Calculated properties

a zero-bias MIM junction of FE Hf0.5Zr0.5O2(001) (Pca2_1) with Mo(110) on both sides (8 cation planes thick, ordered alloy, bcc Mo strained to fit the film, abrupt single-domain model, polarization counted from cubic fluorite, with 1/2 O removed and 1/2 N added for each outermost cation at its top interface, polarized toward the top interface) was studied in PBEsol on r2SCAN+rVV10 geometries (remark: the same calculation in HSE06 missed its lab check), where its electron SBH at the interface on the tail side of the polarization vector equals 1.38 eV, its n-type Schottky barrier with polarisation pointing towards the interface equals 1.14 eV, its hole Schottky barrier height with polarization pointing away from the interface equals 2.68 eV and its EF − EV at the interface that the polarisation points towards equals 2.92 eV. the Mo(110)/wz-Al0.67Sc0.33N(0001)/Mo(110) heterostructure under short-circuit conditions (10 cation planes thick, ordered alloy with zigzag chains of the rarer cation, bcc Mo strained to fit the film, abrupt single-domain model) was studied in TASK on r2SCAN+rVV10 geometries (remark: the same calculation in HSE06 missed its lab check), where its electron SBH at the interface on the tail side of the polarization vector equals 1.35 eV, its n-type Schottky barrier with polarisation pointing towards the interface equals 1.79 eV, its hole Schottky barrier height with polarization pointing away from the interface equals 2.62 eV and its EF − EV at the interface that the polarisation points towards equals 2.18 eV. Within HSE06 band edges on the r2SCAN+rVV10 line-up, a shorted capacitor of polar (Pca21) HfO2 (001) between Ta-ended TaN(111) electrodes (8 cation planes thick, rock-salt TaN strained to fit the film, abrupt single-domain model, polarization counted from cubic fluorite) (remark: this method missed its lab check; an electrode reconstructed) is found to have an electron SBH at the interface on the tail side of the polarization vector of 1.69 eV, an n-type Schottky barrier with polarisation pointing towards the interface of 2.36 eV, a hole Schottky barrier height with polarization pointing away from the interface of 4.48 eV and an EF − EV at the interface that the polarisation points towards of 3.81 eV. Within LDA on r2SCAN+rVV10 geometries, the TiN/o-Hf0.5Zr0.5O2/TiN stack in short circuit ((001)-oriented Pca2_1 film, Ti-terminated (111) electrodes) (6 cation planes thick, ordered alloy, rock-salt TiN strained to fit the film, abrupt single-domain model, polarization counted from cubic fluorite) (remark: the same calculation in HSE06 missed its lab check; the film is so thin that its interfaces distort its middle; the film became distorted at an interface) is found to have an electron SBH at the interface on the tail side of the polarization vector of 0.63 eV, an n-type Schottky barrier with polarisation pointing towards the interface of 0.34 eV, a hole Schottky barrier height with polarization pointing away from the interface of 3.27 eV and an EF − EV at the interface that the polarisation points towards of 3.57 eV. an MFM capacitor at 0 V (ferroelectric: tetragonal P4mm PbTiO3 (001), both electrodes: Pt (001)) (17 cation planes thick, ending in TiO2, at -1% biaxial strain, fcc Pt strained to fit the film, abrupt single-domain model) was studied in LDA on r2SCAN+rVV10 geometries (remark: the same calculation in HSE06 missed its lab check), where its electron SBH at the interface on the tail side of the polarization vector equals 0.75 eV, its n-type Schottky barrier with polarisation pointing towards the interface equals 0.71 eV, its hole Schottky barrier height with polarization pointing away from the interface equals 0.90 eV and its EF − EV at the interface that the polarisation points towards equals 0.95 eV. a shorted capacitor of wurtzite GaN (0001) between RhAl(110) electrodes (8 cation planes thick, CsCl-type RhAl strained to fit the film, abrupt single-domain model) was studied in RPBE on r2SCAN+rVV10 geometries (remark: the same calculation in HSE06 missed its lab check; the electrode is strained by up to 7.4%; in GaN, electron barriers came out too high and hole barriers too low), where its electron SBH at the interface on the tail side of the polarization vector equals 0.41 eV, its n-type Schottky barrier with polarisation pointing towards the interface equals 1.10 eV, its hole Schottky barrier height with polarization pointing away from the interface equals 1.59 eV and its EF − EV at the interface that the polarisation points towards equals 0.90 eV. a shorted ZrO2 FeCAP (Pca21 phase, (001) orientation) with IrAl(110) on both sides (8 cation planes thick, CsCl-type IrAl strained to fit the film, abrupt single-domain model, polarization counted from cubic fluorite) was studied in r2SCAN+rVV10 (remark: the same calculation in HSE06 missed its lab check; sensitive to the k-mesh), where its electron SBH at the interface on the tail side of the polarization vector equals 1.95 eV, its n-type Schottky barrier with polarisation pointing towards the interface equals 2.06 eV, its hole Schottky barrier height with polarization pointing away from the interface equals 2.47 eV and its EF − EV at the interface that the polarisation points towards equals 2.36 eV. Within r2SCAN+rVV10, the Mo(110)/wz-Al0.75Sc0.25N(0001)/Mo(110) heterostructure under short-circuit conditions (8 cation planes thick, ordered alloy with zigzag chains of the rarer cation, bcc Mo strained to fit the film, abrupt single-domain model) (remark: the same calculation in HSE06 missed its lab check; the electrode is strained by up to 6.3%) is found to have an electron SBH at the interface on the tail side of the polarization vector of 1.44 eV, an n-type Schottky barrier with polarisation pointing towards the interface of 2.25 eV, a hole Schottky barrier height with polarization pointing away from the interface of 2.76 eV and an EF − EV at the interface that the polarisation points towards of 1.95 eV. a P4mm PbZr0.5Ti0.5O3(001) ferroelectric capacitor with IrO2-terminated SrIrO3(001) top and bottom electrodes in short circuit (17 cation planes thick, ending in PbO, ordered alloy, cubic perovskite SrIrO3 strained to fit the film, abrupt single-domain model) was studied in PBEsol on r2SCAN+rVV10 geometries (remark: the same calculation in HSE06 missed its lab check; sensitive to spin), where its electron SBH at the interface on the tail side of the polarization vector equals 1.60 eV, its n-type Schottky barrier with polarisation pointing towards the interface equals 0.50 eV, its hole Schottky barrier height with polarization pointing away from the interface equals 0.81 eV and its EF − EV at the interface that the polarisation points towards equals 1.91 eV. the NiSi2/AlN/NiSi2 stack in short circuit ((0001)-oriented wurtzite film, Ni-terminated (001) electrodes) (8 cation planes thick, fluorite-type NiSi2 strained to fit the film, abrupt single-domain model) was studied in PBEsol on r2SCAN+rVV10 geometries (remark: the same calculation in HSE06 missed its lab check; an electrode reconstructed), where its electron SBH at the interface on the tail side of the polarization vector equals 2.44 eV, its n-type Schottky barrier with polarisation pointing towards the interface equals 1.76 eV, its hole Schottky barrier height with polarization pointing away from the interface equals 1.75 eV and its EF − EV at the interface that the polarisation points towards equals 2.43 eV. Within PBEsol on r2SCAN+rVV10 geometries, t-HfO2(100) (space group P42/nmc) between Si-terminated CoSi2(001) electrodes in short circuit (8 cation planes thick, clamped to the polar phase's lattice, pseudocubic indices, fourfold axis in the plane along the polar phase's long axis, fluorite-type CoSi2 strained to fit the film, abrupt single-domain model) (remark: the same calculation in HSE06 missed its lab check; the electrode is strained by up to 5.6%; the film's middle turned polar) is found to have a ΦBn averaged over both interfaces of 1.68 eV and a mean Schottky barrier for holes at the two interfaces of 2.66 eV. a zero-bias MIM junction of FE Hf0.5Zr0.5O2(001) (Pca2_1) with W(110) on both sides (8 cation planes thick, ordered alloy, bcc W strained to fit the film, abrupt single-domain model, polarization counted from cubic fluorite, with 1/2 N added for each outermost cation at its top interface, polarized toward the top interface) was studied in HSE06 band edges on the r2SCAN+rVV10 line-up (remark: this method missed its lab check), where its electron SBH at the interface on the tail side of the polarization vector equals 2.04 eV, its n-type Schottky barrier with polarisation pointing towards the interface equals 2.27 eV, its hole Schottky barrier height with polarization pointing away from the interface equals 3.74 eV and its EF − EV at the interface that the polarisation points towards equals 3.50 eV. Within PBEsol on r2SCAN+rVV10 geometries, a shorted capacitor of tetragonal (P4mm) PbTiO3 (001) between RuO2-ended SrRuO3(001) electrodes (21 cation planes thick, ending in PbO, cubic perovskite SrRuO3 strained to fit the film, abrupt single-domain model) (remark: the same calculation in HSE06 missed its lab check; carriers spilled into the film in r2SCAN+rVV10, so barriers and fields reflect a pinned band edge, not the interface) is found to have an electron SBH at the interface on the tail side of the polarization vector of 1.05 eV, an n-type Schottky barrier with polarisation pointing towards the interface of -0.17 eV, a hole Schottky barrier height with polarization pointing away from the interface of 0.60 eV and an EF − EV at the interface that the polarisation points towards of 1.83 eV. the Al(111)/wz-Al0.67Sc0.33N(0001)/Al(111) heterostructure under short-circuit conditions (8 cation planes thick, ordered alloy with zigzag chains of the rarer cation, fcc Al strained to fit the film, abrupt single-domain model, with 1/3 N added for each outermost cation at its top interface, polarized toward the top interface) was studied in RPBE on r2SCAN+rVV10 geometries (remark: the same calculation in HSE06 missed its lab check; an electrode reconstructed), where its electron SBH at the interface on the tail side of the polarization vector equals 0.75 eV, its n-type Schottky barrier with polarisation pointing towards the interface equals 0.75 eV, its hole Schottky barrier height with polarization pointing away from the interface equals 2.22 eV and its EF − EV at the interface that the polarisation points towards equals 2.22 eV. Within PBEsol on r2SCAN+rVV10 geometries, the MoN/o-HfO2/MoN stack in short circuit ((111)-oriented Pca2_1 film, N-terminated (0001) electrodes) (6 cation planes thick, NiAs-type MoN strained to fit the film, abrupt single-domain model, polarization counted from cubic fluorite) (remark: the same calculation in HSE06 missed its lab check; the electrode is strained by up to 5.9%; an electrode reconstructed) is found to have an electron SBH at the interface on the tail side of the polarization vector of 2.95 eV, an n-type Schottky barrier with polarisation pointing towards the interface of 2.76 eV, a hole Schottky barrier height with polarization pointing away from the interface of 1.38 eV and an EF − EV at the interface that the polarisation points towards of 1.57 eV. a short-circuited CoSi2(001)/Hf0.5Zr0.5O2(001)/CoSi2(001) capacitor with a ferroelectric Pca2_1 film and Si-terminated electrodes (12 cation planes thick, ordered alloy, fluorite-type CoSi2 strained to fit the film, abrupt single-domain model, polarization counted from cubic fluorite) was studied in TASK on r2SCAN+rVV10 geometries (remark: the same calculation in HSE06 missed its lab check; the electrode is strained by up to 5.1%), where its electron SBH at the interface on the tail side of the polarization vector equals 1.88 eV, its n-type Schottky barrier with polarisation pointing towards the interface equals 1.89 eV, its hole Schottky barrier height with polarization pointing away from the interface equals 3.44 eV and its EF − EV at the interface that the polarisation points towards equals 3.43 eV. Within HSE06 band edges on the r2SCAN+rVV10 line-up, a short-circuited capacitor of tetragonal P4mm BaTiO3(001) with VN(001) electrodes (17 cation planes thick, ending in BaO, rock-salt VN strained to fit the film, abrupt single-domain model) (remark: this method missed its lab check; carriers spilled into the film in r2SCAN+rVV10, so barriers and fields reflect a pinned band edge, not the interface) is found to have an electron SBH at the interface on the tail side of the polarization vector of -0.03 eV, an n-type Schottky barrier with polarisation pointing towards the interface of 0.44 eV, a hole Schottky barrier height with polarization pointing away from the interface of 3.37 eV and an EF − EV at the interface that the polarisation points towards of 2.90 eV. a P4mm KNbO3(001) ferroelectric capacitor with SrO-terminated SrMoO3(001) top and bottom electrodes in short circuit (17 cation planes thick, ending in NbO2, cubic perovskite SrMoO3 strained to fit the film, abrupt single-domain model) was studied in TASK on r2SCAN+rVV10 geometries (remark: the same calculation in HSE06 missed its lab check; sensitive to the k-mesh; carriers spilled into the film in r2SCAN+rVV10, so barriers and fields reflect a pinned band edge, not the interface; rough, as the potential in the film isn't linear), where its electron SBH at the interface on the tail side of the polarization vector equals -0.36 eV, its n-type Schottky barrier with polarisation pointing towards the interface equals -0.35 eV, its hole Schottky barrier height with polarization pointing away from the interface equals 2.78 eV and its EF − EV at the interface that the polarisation points towards equals 2.76 eV. a zero-bias MIM junction of FE HfO2(001) (Pca2_1) with W(110) on both sides (8 cation planes thick, bcc W strained to fit the film, abrupt single-domain model, polarization counted from cubic fluorite) was studied in TASK on r2SCAN+rVV10 geometries (remark: the same calculation in HSE06 missed its lab check), where its electron SBH at the interface on the tail side of the polarization vector equals 2.42 eV, its n-type Schottky barrier with polarisation pointing towards the interface equals 2.74 eV, its hole Schottky barrier height with polarization pointing away from the interface equals 3.44 eV and its EF − EV at the interface that the polarisation points towards equals 3.12 eV. a short-circuited MoSi2(001)/HfO2(001)/MoSi2(001) capacitor with a ferroelectric Pca2_1 film and Si-terminated electrodes (8 cation planes thick, tetragonal MoSi2 strained to fit the film, abrupt single-domain model, polarization counted from cubic fluorite) was studied in TASK on r2SCAN+rVV10 geometries (remark: the same calculation in HSE06 missed its lab check), where its electron SBH at the interface on the tail side of the polarization vector equals 2.38 eV, its n-type Schottky barrier with polarisation pointing towards the interface equals 3.16 eV, its hole Schottky barrier height with polarization pointing away from the interface equals 3.52 eV and its EF − EV at the interface that the polarisation points towards equals 2.75 eV. Within LDA on r2SCAN+rVV10 geometries, a shorted capacitor of wurtzite AlN (0001) between VN(001) electrodes (8 cation planes thick, rock-salt VN strained to fit the film, abrupt single-domain model) (remark: the same calculation in HSE06 missed its lab check; the electrode is strained by up to 7.3%; an electrode reconstructed; sensitive to spin) is found to have an electron SBH at the interface on the tail side of the polarization vector of 1.78 eV, an n-type Schottky barrier with polarisation pointing towards the interface of 1.90 eV, a hole Schottky barrier height with polarization pointing away from the interface of 2.55 eV and an EF − EV at the interface that the polarisation points towards of 2.43 eV. Within r2SCAN+rVV10, the short-circuited Ti/wz-AlN/Ti heterostructure with all layers (0001)-oriented (8 cation planes thick, hcp Ti strained to fit the film, single domain) (remark: the same calculation in HSE06 missed its lab check; the electrode is strained by up to 5.9%; an interface reacted) is found to have an electron SBH at the interface on the tail side of the polarization vector of 2.10 eV, an n-type Schottky barrier with polarisation pointing towards the interface of 3.21 eV, a hole Schottky barrier height with polarization pointing away from the interface of 2.86 eV and an EF − EV at the interface that the polarisation points towards of 1.75 eV. an MFM capacitor at 0 V (ferroelectric: tetragonal P4mm PbZr0.5Ti0.5O3 (001), both electrodes: Al (001)) (17 cation planes thick, ending in PbO, ordered alloy, fcc Al strained to fit the film, abrupt single-domain model) was studied in PBEsol on r2SCAN+rVV10 geometries (remark: the same calculation in HSE06 missed its lab check; an electrode reconstructed), where its electron SBH at the interface on the tail side of the polarization vector equals 0.94 eV, its n-type Schottky barrier with polarisation pointing towards the interface equals 0.31 eV, its hole Schottky barrier height with polarization pointing away from the interface equals 1.46 eV and its EF − EV at the interface that the polarisation points towards equals 2.09 eV. Within PBEsol with a finer k-mesh on r2SCAN+rVV10 geometries, a shorted capacitor of wurtzite AlN (0001) between Ti-ended TiN(111) electrodes (6 cation planes thick, rock-salt TiN strained to fit the film, abrupt single-domain model) (remark: the same calculation in HSE06 missed its lab check; the film is so thin that its interfaces distort its middle; sensitive to spin) is found to have an electron SBH at the interface on the tail side of the polarization vector of 1.82 eV, an n-type Schottky barrier with polarisation pointing towards the interface of 2.06 eV, a hole Schottky barrier height with polarization pointing away from the interface of 2.41 eV and an EF − EV at the interface that the polarisation points towards of 2.18 eV. Within HSE06 band edges on the r2SCAN+rVV10 line-up, a zero-bias MIM junction of FE HfO2(001) (Pca2_1) with Ta(110) on both sides (8 cation planes thick, bcc Ta strained to fit the film, abrupt single-domain model, polarization counted from cubic fluorite) (remark: this method missed its lab check) is found to have an electron SBH at the interface on the tail side of the polarization vector of 1.85 eV, an n-type Schottky barrier with polarisation pointing towards the interface of 2.33 eV, a hole Schottky barrier height with polarization pointing away from the interface of 4.32 eV and an EF − EV at the interface that the polarisation points towards of 3.84 eV. a P4mm BaTiO3(001) ferroelectric capacitor with SrO-terminated SrIrO3(001) top and bottom electrodes in short circuit (17 cation planes thick, ending in TiO2, cubic perovskite SrIrO3 strained to fit the film, abrupt single-domain model) was studied in HSE06 band edges on the r2SCAN+rVV10 line-up (remark: this method missed its lab check), where its electron SBH at the interface on the tail side of the polarization vector equals 1.48 eV, its n-type Schottky barrier with polarisation pointing towards the interface equals 0.86 eV, its hole Schottky barrier height with polarization pointing away from the interface equals 1.84 eV and its EF − EV at the interface that the polarisation points towards equals 2.46 eV. Within HSE06 band edges on the r2SCAN+rVV10 line-up, a P4mm BaTiO3(001) ferroelectric capacitor with RuO2-terminated SrRuO3(001) top and bottom electrodes in short circuit (17 cation planes thick, ending in BaO, cubic perovskite SrRuO3 strained to fit the film, abrupt single-domain model, with Sr in place of all the outermost cations at its top interface, polarized toward the top interface) (remark: this method missed its lab check; sensitive to spin) is found to have an electron SBH at the interface on the tail side of the polarization vector of 1.47 eV, an n-type Schottky barrier with polarisation pointing towards the interface of 0.72 eV, a hole Schottky barrier height with polarization pointing away from the interface of 1.84 eV and an EF − EV at the interface that the polarisation points towards of 2.59 eV. Within PBEsol with a finer k-mesh on r2SCAN+rVV10 geometries, the TiC/Al0.67Sc0.33N/TiC stack in short circuit ((0001)-oriented wurtzite film, C-terminated (111) electrodes) (8 cation planes thick, ordered alloy with zigzag chains of the rarer cation, rock-salt TiC strained to fit the film, single domain) (remark: the same calculation in HSE06 missed its lab check; the electrode is strained by up to 7.1%; an electrode reconstructed; an interface reacted; a band edge is near the Fermi level in r2SCAN+rVV10, so carriers may spill into the film) is found to have an electron SBH at the interface on the tail side of the polarization vector of 2.45 eV, an n-type Schottky barrier with polarisation pointing towards the interface of 1.12 eV, a hole Schottky barrier height with polarization pointing away from the interface of -0.04 eV and an EF − EV at the interface that the polarisation points towards of 1.28 eV. an MFM capacitor at 0 V (ferroelectric: tetragonal P4mm BaTiO3 (001), both electrodes: Al (001)) (17 cation planes thick, ending in TiO2, fcc Al strained to fit the film, abrupt single-domain model) was studied in TASK on r2SCAN+rVV10 geometries (remark: the same calculation in HSE06 missed its lab check; carriers spilled into the film in r2SCAN+rVV10, so barriers and fields reflect a pinned band edge, not the interface), where its electron SBH at the interface on the tail side of the polarization vector equals -0.19 eV, its n-type Schottky barrier with polarisation pointing towards the interface equals -0.19 eV, its hole Schottky barrier height with polarization pointing away from the interface equals 2.80 eV and its EF − EV at the interface that the polarisation points towards equals 2.80 eV. an MFM capacitor at 0 V (ferroelectric: tetragonal P4mm KNbO3 (001), both electrodes: V (001)) (17 cation planes thick, ending in NbO2, bcc V strained to fit the film, abrupt single-domain model) was studied in PBEsol on r2SCAN+rVV10 geometries (remark: the same calculation in HSE06 missed its lab check; the electrode is strained by up to 5.8%; sensitive to spin; carriers spilled into the film in r2SCAN+rVV10, so barriers and fields reflect a pinned band edge, not the interface), where its electron SBH at the interface on the tail side of the polarization vector equals 0.34 eV, its n-type Schottky barrier with polarisation pointing towards the interface equals -0.34 eV, its hole Schottky barrier height with polarization pointing away from the interface equals 1.20 eV and its EF − EV at the interface that the polarisation points towards equals 1.89 eV. a shorted capacitor of tetragonal (P4mm) PbTiO3 (001) between SrO-ended SrMoO3(001) electrodes (17 cation planes thick, ending in TiO2, cubic perovskite SrMoO3 strained to fit the film, abrupt single-domain model) was studied in HSE06 band edges on the r2SCAN+rVV10 line-up (remark: this method missed its lab check; sensitive to the k-mesh; carriers spilled into the film in r2SCAN+rVV10, so barriers and fields reflect a pinned band edge, not the interface), where its electron SBH at the interface on the tail side of the polarization vector equals 1.03 eV, its n-type Schottky barrier with polarisation pointing towards the interface equals -0.09 eV, its hole Schottky barrier height with polarization pointing away from the interface equals 1.82 eV and its EF − EV at the interface that the polarisation points towards equals 2.95 eV. a shorted capacitor of polar (Pca21) ZrO2 (111) between Mo-ended MoN(0001) electrodes (6 cation planes thick, NiAs-type MoN strained to fit the film, abrupt single-domain model, polarization counted from cubic fluorite) was studied in TASK on r2SCAN+rVV10 geometries (remark: the same calculation in HSE06 missed its lab check; the film became distorted at an interface), where its electron SBH at the interface on the tail side of the polarization vector equals 1.56 eV, its n-type Schottky barrier with polarisation pointing towards the interface equals 1.31 eV, its hole Schottky barrier height with polarization pointing away from the interface equals 3.54 eV and its EF − EV at the interface that the polarisation points towards equals 3.79 eV.